DFT results

DFT (PBEsol) predicts that hcp Mg (P63/mmc) has a resistivity at 300 K of 3.8 μΩ cm. Experiment gives it a resistivity of 4.35 μΩ cm (hcp, 293 K, given as conductivity).

DFT (PBEsol) gives rock-salt lead(II) selenide (Fm3̄m, no. 225) (+3.6% axial strain along [001] at fixed cross-section) (remark: doubtful: the gap is so narrow that the bands may be inverted) a hole mass (harmonic mean over directions) of 0.107 m_e. When unstrained PbSe (Fm-3m) is measured, the hole mass is 0.34 m_e (300 K).